Computed values

1. tetragonal CaMgAu2 in P4/mmm, (1 1 0) facet, 9.7 Å film: r2SCAN meta-GGA surface formation energy 0.70 J/m²